Q: What does r2SCAN give for Nb4Co5Ni3 (space group Pm, monoclinic) (remark: doubtful: it includes the strain energy of another functional's geometry)?
A: The ΔE_mix vs. P63/mmc NbCo2 and P63/mmc NbNi2 is 36.07 meV/atom.